First-principles data

Formula  Space group  Method  Result
Mg(BC4N4)2·2H2O  I-42d  HSE06  theoretical min. direct gap 7.31 eV; theoretical SOC-corrected band gap 7.30 eV
Sr3ZrTi2O9  P-3m1  HSE06  theoretical min. direct gap 3.94 eV; theoretical SOC-corrected band gap 3.71 eV
LaNiSb  F-43m  HSE06  theoretical min. direct gap 1.45 eV; theoretical SOC-corrected band gap 0.61 eV; theoretical minimum direct band gap with spin-orbit coupling 1.23 eV
CsAg2SbCl6  R3  HSE06  theoretical min. direct gap 3.96 eV; theoretical SOC-corrected band gap 3.71 eV; theoretical minimum direct band gap with spin-orbit coupling 3.75 eV